Formula  System  Functional  Remark  Shortest adsorbate–surface Cl–Cu distance [angstrom]  Cl-Cu bond length to surface (max) [angstrom]  z coordinate relative to the highest non-hydrogen atom of the slab without adsorbate [angstrom]
bare (111)-oriented copper surface  Cl atom (bonded to 3 Cu of the surface; one of 3 alike) of reacted AsCl3 (split into As (on Cu) and 3 × Cl (on Cu)), θ = 1.14 nm⁻²  r²SCAN+rVV10  other products may be lower  2.35  2.36  1.9